DFT results

Compound, System, Method, Remark, Result
h-BN on monolayer WSe2, mean line of the regular B atoms inside the h-BN in a stack, HSE06 ΔSCF on HSE06+D3(BJ) geometries, one small model of the interface, "core-level B 1s binding energy (from the valence band maximum of monolayer WSe2, calibrated to one measured line) 189.78 eV"
"p(2×1)-O/Mo(110) (0.5 ML, threefold hollow)", "B atom (in BH3; bonded to 3 H, and to O and Mo of the surface) of reacted B2H6 (split into B2H5 (on Mo and O) and H (on Mo)), 0.89 nm⁻² coverage", RPBE ΔSCF on r2SCAN+rVV10 geometries, "its lab check passed, but had no case like this; other products may be lower", "binding energy of the B 1s photoemission line (zero at the Fermi level, calibrated using one measured line) 190.20 eV"
pristine C54 TiSi2(001), "B atom (bonded to 3 Cl, and to Si of the surface) of intact adsorbed BCl3, 0.64 nm⁻² coverage", RPBE ΔSCF on r2SCAN+rVV10 geometries, "its lab check passed, but had no case like this; the thin slab distorts; the surface is metastable, as it has a lower form", "binding energy of the B 1s photoemission line (zero at the Fermi level, calibrated using one measured line) 191.76 eV"
amorphous Al2O3 with 7.2 F per nm², "B atom (bonded to 3 Cl, and to O of the surface) of intact adsorbed BCl3, coverage 0.90 per nm²", HSE06 ΔSCF on r2SCAN+rVV10 geometries, "its lab check passed, but had no case like this; one small patch, and a learned potential made the glass; the surface is metastable, as it has a lower form; partly dissociated, with a bond stretched by over 18%; at best metastable, as a reacted form is lower; a bond of the surface opens", B 1s XPS binding energy referred to the vacuum level of the surface before adsorption and calibrated to a single measured peak 199.44 eV